Calculated properties

DFT-r2SCAN gives Nb4NiSi [I422, #97] a nearest neighbours (Ni–Si) of 2.50 Å and a nearest neighbours (Nb–Ni) of 2.64 Å.

DFT-r2SCAN gives Ag2Sc2NpS6 [C2/m] a nearest neighbours (Ag–S) of 2.52 Å, a nearest neighbours (Sc–S) of 2.59 Å and a nearest neighbours (Np–S) of 2.68 Å.

DFT-r2SCAN predicts that Sc2Cr4Ga3N3 [C2/c, #15] has a nearest neighbours (Cr–N) of 2.06 Å, a nearest neighbours (Sc–N) of 2.18 Å and a nearest neighbours (Cr–Ga) of 2.63 Å.

DFT-r2SCAN predicts that MnRhGe [Ima2, #46] has a nearest neighbours (Rh–Ge) of 2.46 Å and a nearest neighbours (Mn–Ge) of 2.60 Å.

DFT-r2SCAN predicts that Ba2MgAu7 [P-4m2] has a nearest neighbours (Au–Au) of 2.72 Å, a nearest neighbours (Mg–Au) of 2.79 Å and a nearest neighbours (Ba–Au) of 3.36 Å.

DFT-r2SCAN gives Ba2MgPd3As4 [P-4m2] a nearest neighbours (Pd–As) of 2.55 Å, a nearest neighbours (Mg–As) of 2.70 Å and a nearest neighbours (Ba–As) of 3.42 Å.

r²SCAN+rVV10 predicts that C13H16AuCl3N2 [P-1, #2] has a nearest neighbours (H–C) of 1.08 Å, a nearest neighbours (C–C) of 1.35 Å, a nearest neighbours (N–C) of 1.35 Å, a nearest neighbours (C–Cl) of 1.77 Å, a nearest neighbours (Au–C) of 1.97 Å and a nearest neighbours (Au–Cl) of 2.31 Å.

DFT-r2SCAN predicts that TiMnCo2Ir2Al2 [P-4m2, #115] has a nearest neighbours (Co–Al) of 2.56 Å, a nearest neighbours (Mn–Co) of 2.56 Å, a nearest neighbours (Ir–Al) of 2.57 Å, a nearest neighbours (Mn–Ir) of 2.57 Å and a nearest neighbours (Ti–Ir) of 2.57 Å.

DFT-r2SCAN gives Zr3GeB [Cmcm, #63] a nearest neighbours (Zr–B) of 2.37 Å and a nearest neighbours (Zr–Ge) of 2.84 Å.

DFT-r2SCAN gives Y3Pd3In2Sn [Amm2, #38] a nearest neighbours (Pd–Sn) of 2.74 Å, a nearest neighbours (Pd–In) of 2.78 Å and a nearest neighbours (Y–Pd) of 3.01 Å.

DFT-r2SCAN gives LuRhIn5 [P4/mmm, #123] a nearest neighbours (Rh–In) of 2.74 Å, a nearest neighbours (In–In) of 2.97 Å and a nearest neighbours (Lu–In) of 3.18 Å.

r²SCAN+rVV10 gives LiIn2NpCl6 [C2/m, #12] a nearest neighbours (Li–Cl) of 2.51 Å, a nearest neighbours (Np–Cl) of 2.71 Å and a nearest neighbours (In–Cl) of 3.10 Å.

DFT-r2SCAN predicts that Pt5Cu2Al [Pbam] has a nearest neighbours (Pt–Al) of 2.57 Å and a nearest neighbours (Pt–Cu) of 2.64 Å.

DFT-r2SCAN gives Rb3La2NdO6 [C2/m] a nearest neighbours (Nd–O) of 2.43 Å, a nearest neighbours (La–O) of 2.46 Å and a nearest neighbours (Rb–O) of 2.97 Å.

r²SCAN+U+rVV10 predicts that CsScCrCl6 [C2] has a nearest neighbours (Cr–Cl) of 2.39 Å, a nearest neighbours (Sc–Cl) of 2.43 Å and a nearest neighbours (Cs–Cl) of 3.41 Å.

DFT-r2SCAN predicts that La5RuPb3 [P63/mcm] has a nearest neighbours (La–Ru) of 2.86 Å and a nearest neighbours (La–Pb) of 3.44 Å.